First-principles data

According to DFT-LDA, HfTiNbGa (space group P4mm) has an energy of formation of -0.29 eV/atom.
In the lab, RuSi (phase not stated) shows a formation enthalpy of -84.5 kJ/mol (298 K). At the GGA-PBEsol level, RuSi (space group P4/nmm) shows an energy of formation of -0.50 eV/atom.
At the RPA@r2SCAN level, MgAg2Sn (space group P4/mmm) shows an energy of formation of -0.10 eV/atom.
At the r²SCAN level, orthorhombic intermetallic Y₂Ni₂In (space group Immm, #71) shows an energy of formation of -0.52 eV/atom.
At the MS0 level, Ti4Si2SnPb (space group P2/m) shows an energy of formation of -0.24 eV/atom.
According to SCAN+rVV10, SnCd3SeTe3 (space group R3m) (remark: doubtful: it includes the strain energy of another functional's geometry) has an energy of formation of -0.34 eV/atom.
At the r²SCAN level, Fe3Co4Pt3 (space group P3m1) (remark: doubtful: it includes the strain energy of another functional's geometry) shows an energy of formation of 0.00 eV/atom.
According to PET-MAD-S 1.6 (machine-learned potential), CdMg3S3Se (space group Amm2) has an energy of formation of -1.42 eV/atom.
According to GGA-PBEsol, hexagonal intermetallic Mn₂Al (space group P6̄2m, #189) has an energy of formation of 0.04 eV/atom.
According to revTPSS, orthorhombic intermetallic TaRu₃ (space group Pmm2, #25) (remark: doubtful: it includes the strain energy of another functional's geometry) has an energy of formation of -0.09 eV/atom.
When Au5Sn (R32) is measured, the formation enthalpy is -34.8 kJ/mol, or -0.0601 eV/atom (ζ′, hcp). According to r²SCAN, ζ′-Au₅Sn has an energy of formation of -0.01 eV/atom.
According to r²SCAN, Cu3Ag2Sn (space group Amm2) has an energy of formation of 0.09 eV/atom.
According to GGA-PBEsol, TiGaPt10P2 (space group I4/mmm) has an energy of formation of -0.59 eV/atom.
At the MACE-MPA-0 (machine-learned potential) level, orthorhombic intermetallic Ir₂PtMn (space group Pmmm, #47) shows an energy of formation of -0.08 eV/atom.
According to BEEF-vdW, Ca2Ni2Al (space group Immm) has an energy of formation of -0.33 eV/atom.
According to GGA-PBEsol, tetragonal intermetallic WRu₈ (space group I4/mmm, #139) has an energy of formation of 0.09 eV/atom.